Computed values

[r2SCAN+rVV10] adsorbate-free W(110), C atom (bonded to 3 C, and to W of the surface) of intact adsorbed Pt(MeCp)Me3, adsorbate coverage of 0.88 per nm² (remark: partly dissociated, with a bond stretched by over 18%; at best metastable, as a reacted form is lower): shortest bond length C-C = 1.45 Å, longest bond length C-C = 1.50 Å, bond length C-W (to the surface) = 2.63 Å, height above the adsorbate-free surface's top heavy atom = 2.2 Å